When a missing Ba atom in Ba4AgAuO6 (Cmcm) (8e site (0.35, 0, 0)) is calculated with r²SCAN with HSE06 band edges (remark: further charges may be stable), the E(−/2−) - E_VBM is 0.64 eV and the E_CBM - E(−/2−) is 2.42 eV. We ran r²SCAN with HSE06 band edges on F at the O position in Ba2P2TeO9 (P-1) (Wyckoff position 2i (0.04, 0.71, 0.35), at the chemical potential limit that most favours the defect) (remark: further charges may be stable) and found that its midgap formation energy is 0.73 eV. We ran r²SCAN+U on MgCr2O4(110) surface (Fd-3m) (terminated by half a plane of O over half a plane of Cr, half a plane of O and MgCrO2) and found that its μ_loc (topmost Cr atoms) is 2.14 Bohr magnetons. When NiCoAsO6(10-10) surface (P-31c) (terminated by CoO2 (out of CoAsO4) over AsO2 (out of CoAsO4) and Ni2O4) is calculated with r2SCAN, the vertical relaxation of surface oxygen (negative towards the centre of the slab) is -0.04 angstrom and the vertical relaxation of surface cobalt (negative towards the centre of the slab) is -0.23 angstrom. We ran r²SCAN with HSE06 band edges on Sn on In's site in Ba2InO3F (P4/nmm) (in the growth that favours it most) and found that its midgap formation energy is -0.02 eV. We ran r²SCAN with HSE06 band edges on a missing Sr atom in Sr2NbN3 (C2/c) (8f site, fractional coordinates 0.24, 0.2, 0.86) (remark: further charges may be stable) and found that its E(0/2−) - E_VBM is 1.13 eV and its E_CBM - E(0/2−) is 2.23 eV. We ran r2SCAN on V3Cr3Ga2(01-12) surface (R32) (terminated by half a plane of VCr over VCr and 2 Ga) and found that its average surface formation energy is 2.25 J m-2 and its isotropic part of the mean tensile surface stress is 0.5 N/m. We ran r2SCAN on the (010) surface of BaBi2O5 (Cmcm) (ending in 3 O over 2 Bi) and found that its E_surf is 0.6 J m-2. We ran r2SCAN on HgMo6S8(10-11) surface (R-3) (terminated by half a plane of Hg over S) and found that its vertical relaxation of surface mercury (negative towards the centre of the slab) is 0.96 angstrom. When Ba vacancy in Ba2HfSe2S2 (I4/mmm) is calculated with r²SCAN+rVV10 with HSE06 band edges (remark: further charges may be stable), the luminescence band width at 300 K for capture of an electron by the defect with charge +3 is 0.30 eV. When ZnIr2S4(111) surface (Fd-3m) (terminated by half a plane of Ir over Zn) is calculated with r2SCAN, the calculated surface electronic gap is 0.19 eV. When a Sr-on-Bi antisite in SrBi6O4(PO4)4 (P-1) (on the 2i (0.44, 0.79, 0.08) site) is calculated with r²SCAN with HSE06 band edges (remark: further charges may be stable), the zero-phonon line for electron capture in charge state 0 is 4.09 eV, the Franck-Condon shift dFC for capture of an electron by a center of charge 0 is 1.31 eV, the average vibrational quantum for electron capture by a centre of charge 0 is 42 meV, the lower-bound Huang-Rhys factor for capture of an electron by the defect with charge 0 is 31.7, the classical activation energy for non-radiative electron capture by a centre of charge 0 is 1.46 eV and the emission peak energy for radiative electron capture in charge state 0 is 2.77 eV.